Relaxed structures from a DFT study of a free-standing (10-10) film of 12 cation layers cut from α (corundum, R-3c) Al2O3; indexed on a 4.8 × 4.8 × 13.0 Å cell, with 3 NH3 taken up on each face per 62 Å² cell

They can include metastable forms, forms that only their symmetry keeps from distorting, and reference structures, such as a clean host or a free molecule. Many lattices were held, and may come from another functional. Learned potentials proposed many of the starting structures, and made any amorphous part.

A film (48 Al, 18 H, 6 N and 72 O atoms), relaxed in r2SCAN+rVV10:
144
Lattice="4.7496 0 0 0 12.9631 0 0 0 33.8" pbc="T T F"
H 1.527 6.634 6.988
H 1.804 8.244 7.143
H 2.899 2.567 7.321
H 1.308 2.311 7.625
N 1.471 7.419 7.628
H 4.033 5.322 7.896
O 3.07 5.312 7.959
H 0.496 7.52 7.972
N 2.223 2.402 8.061
H 0.634 9.427 8.116
O 3.042 12.166 8.648
H 0.038 10.77 8.74
N 0.681 9.996 8.948
Al 2.387 0.79 9.139
Al 2.479 4.036 9.242
H 0.045 4.135 9.211
Al 2.431 6.64 9.234
O 4.194 3.344 9.288
O 1.017 5.344 9.278
O 3.999 7.531 9.35
O 0.675 0.925 9.518
Al 2.243 10.881 9.496
O 3.154 5.392 10.547
O 1.462 7.608 10.55
Al 4.709 8.846 10.499
Al 0.039 6.236 10.583
O 3.136 9.83 10.649
O 3.303 1.104 10.684
Al 0.059 2.378 10.655
O 1.708 3.21 10.775
O 1.503 11.819 10.761
Al 0.063 12.841 10.833
O 4.009 7.587 11.878
O 0.734 1.117 12.039
Al 2.405 4.575 12.007
Al 2.343 8.376 11.986
O 0.911 9.671 12.003
Al 2.404 1.952 12.086
O 3.865 3.234 12.059
O 0.754 5.423 12.121
Al 2.352 11.03 12.126
O 3.985 11.901 12.166
O 1.674 3.262 13.316
O 3.095 9.716 13.262
Al 0.02 4.091 13.409
O 3.311 5.411 13.395
Al 4.741 6.733 13.358
Al 4.749 10.534 13.385
Al 4.742 0.245 13.493
O 1.647 7.556 13.495
O 1.43 11.87 13.465
O 3.1 1.081 13.557
O 0.73 5.404 14.665
O 4.005 11.876 14.679
O 0.925 1.088 14.824
Al 2.382 2.419 14.808
Al 2.376 6.233 14.765
O 3.826 7.564 14.758
Al 2.37 8.866 14.762
Al 2.369 12.732 14.812
O 4.033 3.25 14.908
O 0.723 9.711 14.876
O 1.644 7.557 16.025
O 3.109 1.087 16.061
Al 4.744 8.391 16.139
O 3.291 9.716 16.137
Al 0.001 11.033 16.146
Al 0.002 1.938 16.179
O 1.46 3.251 16.178
Al 0.001 4.572 16.155
O 3.101 5.407 16.27
O 1.644 11.88 16.273
O 4.022 3.251 17.433
O 0.729 9.717 17.4
Al 2.382 0.249 17.539
O 0.915 5.404 17.537
Al 2.371 6.717 17.51
Al 2.376 10.564 17.512
O 3.835 11.88 17.516
O 0.735 1.087 17.641
Al 2.372 4.084 17.561
O 4.016 7.561 17.63
O 3.092 5.409 18.812
O 1.661 11.883 18.776
O 3.304 1.09 18.9
Al 4.748 2.412 18.918
Al 4.743 6.238 18.912
O 1.448 7.555 18.876
Al 0.006 8.879 18.882
Al 0.013 12.728 18.87
O 1.637 3.258 19.048
O 3.11 9.718 18.999
O 0.745 1.09 20.135
O 4.025 7.566 20.157
Al 2.377 8.388 20.218
O 0.941 9.716 20.247
Al 2.386 1.927 20.303
O 3.804 3.262 20.285
Al 2.362 4.588 20.328
Al 2.397 11.046 20.254
O 0.708 5.401 20.421
O 4.058 11.859 20.351
O 3.13 9.722 21.545
Al 0.034 0.22 21.566
O 1.601 3.237 21.599
Al 0.037 10.568 21.619
O 1.505 11.879 21.611
O 3.149 1.049 21.699
Al 4.705 4.077 21.661
O 3.297 5.459 21.71
Al 4.742 6.721 21.664
O 1.625 7.553 21.693
Al 2.276 8.771 22.858
O 4.099 11.903 22.883
O 0.954 0.972 22.952
O 0.782 5.406 23.011
Al 2.476 12.792 23
O 3.877 3.332 23.103
O 3.813 7.633 23.055
O 0.786 9.76 23.083
Al 2.289 2.459 23.157
Al 2.425 6.215 23.267
O 3.056 1.183 24.211
Al 4.712 4.442 24.327
O 1.657 7.743 24.278
Al 0.031 8.495 24.345
Al 0.017 1.484 24.366
Al 0.217 11.302 24.352
O 1.974 11.653 24.411
O 1.046 2.942 24.582
O 3.217 5.356 24.636
H 2.617 10.935 24.637
O 4.011 9.99 25.011
H 1.93 5.104 25.61
H 3.702 6.585 25.649
N 0.1 12.911 25.556
N 3.97 7.563 25.927
N 0.949 5.032 26.005
H 3.098 8.083 26
H 3.995 12.942 26.104
H 0.887 12.818 26.188
H 0.74 5.893 26.49
H 0.954 4.265 26.667
H 4.455 7.639 26.812

A film (48 Al, 18 H, 6 N and 72 O atoms), relaxed in r2SCAN+rVV10:
144
Lattice="4.7496 0 0 0 12.9631 0 0 0 33.8" pbc="T T F"
H 2.081 7.487 6.988
H 3.327 10.862 7.134
H 3.111 9.234 7.306
H 3.261 2.304 7.612
H 1.619 2.181 7.695
H 0.723 7.04 7.796
N 3.32 10.093 7.795
N 1.594 7.561 7.872
N 2.473 2.211 8.244
H 1.325 8.539 8.151
H 4.301 10.019 8.19
O 1.635 5.134 8.787
H 0.24 4.188 9.161
O 0.839 9.767 9.165
O 3.418 12.181 9.218
Al 2.389 0.676 9.434
O 4.347 3.47 9.389
Al 2.59 3.822 9.447
Al 2.403 6.629 9.454
O 4.029 7.381 9.521
Al 2.334 10.682 9.473
O 0.679 0.978 9.589
Al 0.047 8.908 10.533
Al 4.661 12.664 10.643
O 3.159 5.363 10.715
O 1.436 7.49 10.744
O 1.5 11.791 10.698
O 3.327 1.188 10.848
Al 0.1 2.332 10.8
O 3.154 9.717 10.79
O 1.723 3.221 10.917
Al 4.649 6.352 10.942
O 0.773 1.111 12.102
O 3.998 7.571 12.107
Al 2.365 8.402 12.137
O 0.92 9.664 12.091
Al 2.328 11.047 12.139
Al 2.408 1.94 12.234
O 3.878 3.244 12.189
Al 2.411 4.556 12.18
O 3.974 11.887 12.202
O 0.754 5.402 12.254
O 1.682 3.265 13.448
O 3.081 9.723 13.379
Al 0.011 0.233 13.497
Al 0.021 4.078 13.545
Al 4.735 10.535 13.472
O 1.428 11.862 13.515
O 3.314 5.408 13.553
Al 0 6.735 13.582
O 1.649 7.558 13.643
O 3.118 1.071 13.665
O 0.734 5.406 14.801
O 4.011 11.866 14.752
O 0.929 1.071 14.899
Al 2.387 2.396 14.929
Al 2.379 6.245 14.919
O 3.822 7.568 14.925
Al 2.367 8.886 14.889
Al 2.373 12.713 14.882
O 4.035 3.241 15.024
O 0.715 9.715 14.988
O 3.11 1.074 16.159
O 1.641 7.563 16.17
Al 4.746 11.039 16.239
Al 0.007 1.912 16.261
O 1.46 3.244 16.284
Al 0 4.56 16.288
Al 4.745 8.407 16.29
O 3.289 9.72 16.264
O 3.103 5.407 16.4
O 1.646 11.873 16.367
O 4.018 3.244 17.527
O 0.725 9.716 17.53
Al 2.377 0.223 17.621
Al 2.376 10.552 17.645
O 3.834 11.872 17.623
O 0.734 1.073 17.739
Al 2.375 4.091 17.654
O 0.915 5.407 17.663
Al 2.368 6.733 17.662
O 4.018 7.567 17.775
O 3.097 5.412 18.924
O 1.658 11.874 18.892
O 3.299 1.073 18.976
Al 4.743 2.392 18.988
Al 4.744 6.257 19.039
O 1.451 7.56 19.042
Al 0 8.89 19.036
Al 0.006 12.705 18.993
O 1.629 3.248 19.121
O 3.104 9.72 19.136
O 0.724 1.08 20.244
Al 2.367 1.916 20.307
O 3.804 3.254 20.335
O 4.021 7.567 20.305
Al 2.374 4.589 20.416
Al 2.365 8.391 20.442
O 0.936 9.713 20.405
Al 2.395 11.033 20.391
O 0.719 5.408 20.538
O 4.048 11.862 20.484
O 1.61 3.223 21.634
Al 0.029 0.208 21.715
Al 4.727 4.093 21.675
O 3.128 9.7 21.679
O 1.49 11.89 21.741
O 3.109 1.044 21.762
O 3.286 5.452 21.797
Al 4.718 6.748 21.813
Al 0.03 10.549 21.793
O 1.634 7.536 21.922
Al 2.437 2.284 22.968
O 3.878 3.306 23.04
O 4.082 11.914 23.025
O 0.928 1.057 23.116
Al 2.434 12.746 23.144
O 0.762 5.293 23.151
O 3.837 7.516 23.25
Al 2.414 8.888 23.217
Al 2.335 6.278 23.3
O 0.779 9.732 23.253
O 3.05 1.235 24.282
Al 4.619 4.243 24.305
O 1.625 7.593 24.45
O 3.392 9.78 24.522
O 1.819 11.78 24.51
Al 0.056 8.484 24.565
H 2.42 10.989 24.588
Al 0.104 11.088 24.558
Al 0.013 1.37 24.661
N 3.056 5.127 24.852
H 2.413 4.352 25.059
O 0.669 2.957 25.152
H 3.007 5.696 25.684
N 4.6 12.722 25.739
H 2.872 7.604 25.826
O 0.696 9.812 25.84
H 1.659 9.802 25.903
N 3.847 7.703 26.17
H 3.685 12.813 26.177
H 0.527 12.557 26.478
H 4.18 6.877 26.653
H 3.904 8.487 26.812
